First-principles data

Crystal	Case	Functional	Mean linear thermal expansion from 300 K to 1200 K in dynamics under a potential corrected by DFT [10⁻⁶/K]
α-ThSi2-type lanthanum disilicide	temperature: 1200	PET-MAD corrected by r2SCAN, by classical dynamics	15.3